{"compound": "OH⁻-mediated Si–N bond breaking in the SiF3-N(SiH3)2 cluster model of silicon nitride in water", "system": "no further explicit waters, etchant at 1 mol/L, associative path", "method": "ωB97M-V/C-PCM//B3LYP-D4", "remark": "this method missed its lab check; with so few waters the barrier may be far off; ωB97M-V's Si-N barriers are far below those from measured etch rates", "Gibbs energy barrier at 25 °C (largest rise from the reactants or any minimum reached first) [kJ/mol]": 96.1, "log10 of the Eyring rate per bond in s⁻¹ (25 °C, 1 mol/L of etchant)": -4.0}
{"compound": "the aqueous cleavage of the Si-O bond of SiF3-OSiH3 (a cluster model of SiO2) by acid hydrolysis with H3O⁺", "system": "1 further explicit water, etchant at 1 mol/L, associative path", "method": "ωB97M-V/C-PCM//B3LYP-D4", "remark": "this method missed its lab check; with so few waters the barrier may be far off", "Gibbs energy barrier at 25 °C (largest rise from the reactants or any minimum reached first) [kJ/mol]": 107.7, "log10 of the Eyring rate per bond in s⁻¹ (25 °C, 1 mol/L of etchant)": -6.1}